Computed values

crystal & symmetry & case & functional & remark & E$_f$ [eV] \\
\hline
disodium selenate & Fddd & Se$_{\mathrm{i}}^{0}$, 28-site supercell, all Δμ = 0 relative to the elemental phases & MACE-MPA-0+D3(BJ) (machine-learned potential) & - & 2.22 \\
ordered Si$_{0.5}$Ge$_{0.5}$ & P1 & Li$_{\mathrm{i}}^{0}$, 32-site supercell, μ_Ge at the Ge-rich limit & MACE-MPA-0 (machine-learned potential) & - & 0.00 \\
Cs2AgInBr6 & I4/mmm & neutral Cs vacancy, 30-atom cell, from the pure elements & PET-MAD-S 1.6+D3(BJ) (machine-learned potential) & - & 5.02 \\
K$_2$Ag$_2$SeTe & P4mm & Ag$_{\mathrm{i}}^{0}$, 24-site supercell, all Δμ = 0 relative to the elemental phases & PBE & doubtful: it includes the strain energy of another functional's geometry & 2.19 \\
PdAu & R$\bar{3}$m & Pd$_{\mathrm{Au}}^{0}$, 32-site supercell, μ_Au at the Au-rich limit & r2SCAN+rVV10 & doubtful: it includes the strain energy of another functional's geometry & 0.28 \\
ordered Sb$_2$Se$_{1.5}$Te$_{1.5}$ & P$\bar{1}$ & V$_{\mathrm{Te}}^{0}$ (3-fold site), 30-site supercell, all Δμ = 0 relative to the elemental phases & r2SCAN+rVV10 & doubtful: it includes the strain energy of another functional's geometry & 1.35 \\
ordered Sn$_{0.375}$Ge$_{0.625}$ & P3m1 & Sn$_{\mathrm{Ge}}^{0}$ (site 3 of 5), 32-site supercell, μ_Sn at the Sn-rich limit & optB86b-vdW & doubtful: it includes the strain energy of another functional's geometry & 0.24 \\
LaIrIn$_5$ & P4/mmm & Ir$_{\mathrm{In}}^{0}$ (12-fold site), 28-site supercell, all Δμ = 0 relative to the elemental phases & optB88-vdW & - & 0.97 \\
LaCu2 & P6/mmm & neutral Cu vacancy, 36-atom cell, La-rich & PBEsol & - & 0.55 \\
rock-salt ScN & Fm-3m & neutral Sc vacancy, 32-atom cell, Sc-rich & PET-OMAD-S (machine-learned potential) & - & 9.75 \\
Al4GaN5 & R3m & neutral Ga-on-Al antisite (site 2 of 4), 40-atom cell, from the pure elements & PBEsol & - & 1.77 \\
In$_3$GaPAs$_3$ & Pmm2 & As$_{\mathrm{Ga}}^{0}$, 32-site supercell, all Δμ = 0 relative to the elemental phases & PBEsol & - & 1.75 \\
ordered Ga$_{0.5}$Al$_{1.5}$O$_3$ & R3 & Ga$_{\mathrm{Al}}^{0}$ (site 2 of 3), 40-site supercell, all Δμ = 0 relative to the elemental phases & PET-OMat-S (machine-learned potential) & - & 3.12 \\
PbSn$_3$O$_8$ & Cmmm & V$_{\mathrm{Sn}}^{0}$ (site 1 of 2), 24-site supercell, all Δμ = 0 relative to the elemental phases & SevenNet-l3i5 (machine-learned potential) & - & 11.39 \\
MgCdZnO3 & P3m1 & neutral Cd-on-Zn antisite, 24-atom cell, from the pure elements & PET-OMat-S (machine-learned potential) & - & 0.97 \\
In$_3$AsSb$_2$ & Cm & Sb$_{\mathrm{As}}^{0}$, 30-site supercell, all Δμ = 0 relative to the elemental phases & PET-OMAD-S+D3(BJ) (machine-learned potential) & - & 0.28 \\
Zn$_2$SnGeO$_6$ & R3 & V$_{\mathrm{Sn}}^{0}$, 40-site supercell, all Δμ = 0 relative to the elemental phases & MACE-MPA-0 (machine-learned potential) & - & 8.28 \\
SnGeSiN$_4$ & Pm & V$_{\mathrm{Sn}}^{0}$ (site 1 of 2), 28-site supercell, all Δμ = 0 relative to the elemental phases & PBE+D3 & doubtful: it includes the strain energy of another functional's geometry & 7.78 \\
GaBSb2 & P-4m2 & neutral Sb interstitial, 32-atom cell, from the pure elements & TPSS & doubtful: it includes the strain energy of another functional's geometry & 2.67 \\
4H-germanium & - & V$_{\mathrm{Ge}}^{0}$ (site 2 of 2), biaxially strained by -3% in the (0001) plane, supercell of 32 atoms, pure-element chemical potentials & PBEsol & doubtful: it includes the strain energy of another functional's geometry & 1.94 \\
AlB3N4 & Pm & neutral N vacancy (site 1 of 4), 32-atom cell, from the pure elements & rev-vdW-DF2 & - & 6.58 \\
Hf2GeSiO8 & I-4 & neutral Hf vacancy (site 1 of 2), 24-atom cell, from the pure elements & r2SCAN & doubtful: it includes the strain energy of another functional's geometry & 17.83 \\
L12 HfIr$_3$ & - & V$_{\mathrm{Hf}}^{0}$, 32-site supercell, μ_Hf at the Hf-rich limit & LDA & doubtful: it includes the strain energy of another functional's geometry & 7.63 \\
ordered Sn$_{0.5}$Ge$_{0.25}$Si$_{0.25}$ & P3m1 & Si$_{\mathrm{Sn}}^{0}$ (next to 3 Ge and 1 Si), 32-site supercell, all Δμ = 0 relative to the elemental phases & PBEsol+D3(BJ) & doubtful: it includes the strain energy of another functional's geometry & 0.28 \\